DFT results

Q: What does DFT-r2SCAN give for Bi2O2(SO3) [P1] (remark: signs depend on the cell's orientation)?
A: The piezoelectric strain constant d11 is -21.2 pC/N, the piezoelectric strain constant d12 is -5.4 pC/N, the piezoelectric strain constant d13 is 3.2 pC/N, the piezoelectric strain constant d14 is -5.8 pC/N, the piezoelectric strain constant d15 is 4.1 pC/N and the piezoelectric strain constant d16 is 51.7 pC/N.